formula  symmetry  functional  result
Rh2SiSb  Pmn21  r²SCAN  formation energy -0.63 eV/atom
ferroaxinite (Al2FeCa2HSi4BO16)  -  r2SCAN+U shifted to the HSE06 gap  onset of direct absorption at 1 per μm 6.02 eV; computed onset above band gap 2.00 eV; onset of direct absorption at 10 per μm 7.59 eV; direct absorption at 589 nm 0.00 per μm; efficiency of an ideal solar cell 0.5 μm thick by direct absorption 0.0 %
Cr3MgY4O12  P-1  r2SCAN+U  effective density of valence states at 300 K 2.5e+20 per cm³; distance to the next valence band of its spin 0.02 eV; distance to the valence top of the other spin 0.10 eV
Mg24Er5  I-43m  r²SCAN  absorption of a small sphere in water (400 to 700 nm) 14 μm²/μm³; absorption of a small sphere in water (700 to 1350 nm) 3.4 μm²/μm³